At the HLE17 level, the (010) surface of ZnGaNO (space group Pmc21) (5.6 Å film) shows a calculated minimum direct energy gap of 2.749 eV.
At the PBEsol level, a chlorine dopant on a phosphorus site (Cl_P) in Rh₄SiP (space group R3̄m, #166) (1 in 4) shows an energy of substitution of 4.30 eV.